Simulation summary

r2SCAN+rVV10 gives MeNH2 adsorbed on bare monoclinic HfO2(-111) (non-dissociative adsorption, θ = 0.76 nm⁻²) a shortest adsorbate–surface N–Hf distance of 2.34 angstrom, a shortest N-H···O hydrogen bond length, from adsorbate H to acceptor O of 1.96 angstrom, a largest change in N-H bond length on adsorption of 0.022 angstrom, a largest change in C-N bond length on adsorption of 0.013 angstrom and a largest change in C-H bond length on adsorption of -0.008 angstrom.
rev-vdW-DF2 gives surface reaction Al(C2H5)(CH3O)* → Al(C2H5)* + CH3O* over Al-terminated D0_23-ZrAl3(110) a length of the breaking Al-O bond in the transition state of 2.08 angstrom, an imaginary frequency of the transition state (magnitude, rigid slab) of 71 cm-1, a transition-state net Bader charge of the adsorbate of -0.71 e and a zero-point energy contribution to the forward activation barrier of -0.01 eV.
r2SCAN+rVV10 gives a Cl atom (in Cl2Ge; bonded to Ge; one of 2 alike) of the adsorbed product of the step O-H* + O-GeCl3* → (O)2GeCl2* + HCl (earlier: GeCl4 binds at O-H and loses Cl as HCl) on a-SiO2 (4.1 OH/nm²) (coverage = 0.69/nm2) (remark: one small patch, and a learned potential made the glass; the surface is metastable, as it has a lower form; the product may have lower forms) a length of the Cl–Ge bond of 2.11 angstrom and a height h above the top non-H atom of the adsorbate-free slab of -0.7 angstrom.
harmonic transition-state theory on RPBE//rev-vdW-DF2 predicts that HCOOH* dissociation into HCOO* + H* on the Ru(0001) surface at an acac coverage of 2.5 nm⁻² (1.59 nm² cell, acac: acetylacetonate) has a base-10 logarithm of the per-site reverse rate constant in s⁻¹ at 300 °C and unit coverages of -0.7.
HSE06 hybrid DFT predicts that the Zr(Al)–Ge(Al) center in aluminium nitride (charge +1, spin 1/2, about Cs symmetry, nucleus: Al with 4 N at 1.85 to 1.90 Å, 3.2 Å from the atom with the most spin, mean of 2 alike) (remark: this charge is never the stable one; the isotropic part lacks core polarization) has a smallest-magnitude principal value of the ²⁷Al hyperfine tensor of 9.80 MHz, a principal ²⁷Al hyperfine coupling of second-largest magnitude of 10.4 MHz and a largest-magnitude principal component of A(²⁷Al) of 13.1 MHz.
r2SCAN meta-GGA predicts that the Rh(Al) defect in tetragonal niobium trialuminide (I4/mmm) (lowest-energy inequivalent site) has a QTAIM atomic charge q(Rh) of -2.73 e, a local magnetic moment on Rh of 0 μ_B, a relaxation volume ΔV_rel of 0.9 Å^3, a nearest Rh–Al separation of 2.62 angstrom and a nearest Rh–Nb separation of 2.95 angstrom.
LAK ΔSCF on r2SCAN geometries gives an In atom (neighbours O at 2.15, 2.24, 2.25, 2.26 and 2.33 Å; H at 1.77 Å; nearest metal Ga at 3.29 Å; 1.77 Å from the defect) at interstitial H (charge -1; as H on metal; nearest metals In at 1.8 Å, Ga at 2.3 Å, Ga at 2.5 Å, In at 3.0 Å and In at 3.1 Å) in a-In-Ga-O (cation ratio In:Ga = 1:2) (remark: not checked against measurements; a learned potential made the glass; usually not the lowest form at this charge; without the cell's charged background, about 0.2 eV higher per unit of positive charge) an In 3d XPS binding energy shift vs. the mean over In atoms in the defect-free film of -0.18 eV.
r2SCAN+rVV10 predicts that a free-standing rutile (P42/mnm) SnO2(100) slab with 6 cation layers (3 adsorbed HF per face in a 2×1 cell (30 Å²)) (remark: not checked against measurements) has an average bond length in cation layer 1 from the surface (averaged over both surfaces) of 2.041 angstrom, an average bond length in cation layer 2 from the surface (averaged over both surfaces) of 2.060 angstrom and an average bond length in cation layer 3 from the surface (averaged over both surfaces) of 2.060 angstrom.
r2SCAN+rVV10 gives the removal of one surface atom as Si(g) on monolayer-H-terminated 4H-SiC(000-1), one H per surface C atom, after adsorbing 24.4 O per nm² (simulation cell with a 0.98 nm² cross-section parallel to the surface) (remark: not checked against measurements; a rebuilt layer, which a real surface needn't reach; an upper bound; on the hexagonally stacked one of this polytype's two terraces) a lowest removal energy found among the sites, with any ligands supplied by the surface of 12.35 eV.
r2SCAN meta-GGA predicts that the Mn-Mn pair (Mn on Mo's site) in Mo (Im-3m) (108-site supercell, 2.78 Å apart, on lattice sites 2.73 Å apart, sharing no host neighbours, parallel moments) (remark: this method missed its lab check on indium's pairs in Cu and Ag; the functionals find different magnetic states; this functional magnetizes the host in some of these cells, perhaps spuriously) has an E_b (positive if bound) of 0.053 eV.
ωB97X-D3(BJ) gives the transition state of the gas-phase abstraction Sn(CH3)4 + OH → Sn(CH2)(CH3)3 + H2O (doublet path) a length of the C-H bond being cleaved of 1.19 angstrom, a Mayer bond order (MBO) of the C–H bond being broken of 0.71, a forming O–H bond length of 1.38 angstrom and a BO_Mayer(O–H) of the forming bond of 0.34.
PBEsol on HSE06 geometries predicts that N on O's site next to Zn on Ga's site in beta-Ga2O3 (C2/m) (charge +3, spin 1/2, on the Ga site with 4 O at a mean 1.84 Å and the O site with 3 Ga at a mean 1.91 Å, about Cs symmetry, nucleus: O with 1 Zn at 1.92 Å and 3 Ga at 1.94 to 2.00 Å, 2.6 Å from the atom with the most spin) has a ¹⁷O isotropic hyperfine coupling constant of -1.39 MHz, an anisotropic part b of the ¹⁷O hyperfine interaction (A∥ = a_iso + 2b) of -5.12 MHz, a ¹⁷O C_Q of -1.61 MHz and a Voronoi spin population of the atom of 0.030 electrons.
r2SCAN with semicore states predicts that an O atom (bonded to 1 In and 3 Zn at 1.93 to 2.11 Å) in amorphous mixed oxide of indium, gallium and zinc in the atomic proportions 2:1:3 (quenched structure 3, no defects) (remark: such values missed their lab check; a learned potential made the glass) has a ¹⁷O quadrupolar coupling constant C_Q of 2.22 MHz.
HSE06 ΔSCF predicts that a Si atom (bonded to 2 Si at 2.33 to 2.36 Å and 2 Ge at 2.39 to 2.43 Å; 3.9 Å from the defect's centre; 4.9 Å into the Si0.5Ge0.5 from the interface) at a Si vacancy (charge -1; spin moment 1 μB; 7.7 Å into the Si0.5Ge0.5 from the interface) in a stack of commensurately grown Si0.5Ge0.5 on the (001) surface of silicon (remark: atoms' shifts narrowly missed their lab check; one small model of the interface; the mean of any spin-split line; the frozen core made Si's shifts 12% too large in test molecules) has a ΔE_B(Si 2p) with respect to the mean E_B inside the Si0.5Ge0.5 without the defect of -0.37 eV.
r2SCAN+rVV10 predicts that a 3-atom In cluster on Si(111), with one CH3 on each top Si atom (lowest heaped or upright form) has a shortest intracluster In–In distance of 2.91 angstrom, a d_min(H_surf) of 3.09 angstrom, a Q_Bader of the cluster of 0.06 e, a net spin magnetisation of the cluster by Hirshfeld partitioning of 2.8 μ_B and a cluster/support interaction energy with the isolated cluster kept at its adsorbed geometry (positive for attraction) of 0.35 eV.
GGA-PBEsol gives SrF2 (Fm-3m) (fluorite-type structure, in shear on (001) along [100], other stresses relaxed) (remark: not checked against measurements; in r2SCAN an instability sets in before the peak) an engineering shear strain γ at the ideal shear strength of 42 %.